DFT results

compound; case; theory; remark; result
a free-standing (111) film of 6 cation layers cut from polar orthorhombic (Pca21) ZrO2; polar axis c, 1×2 cell, with 2 × (OH⁻ added on the positive face and H⁺ added on the negative face), doped with 1 Si for Zr per 92 Å² cell, dopants in the middle layers; LDA on r2SCAN+rVV10 geometries; not checked against measurements; ΔE_sol (reactant α-cristobalite, product m-ZrO₂) 1.759 eV per Si
a free-standing (101) film of 6 cation layers cut from tetragonal (P42/nmc) Hf0.5Zr0.5O2; indexed on a 3.6 × 3.6 × 5.2 Å cell, Hf and Zr in alternate planes, with 2 H2O taken up on each face, doped with 1 Si for Hf per 45 Å² cell, dopants in the outermost cation layer at the face with the higher vacuum level before doping; LDA on r2SCAN+rVV10 geometries; not checked against measurements; ΔE_sol (reactant α-cristobalite, product m-HfO₂) 0.241 eV per Si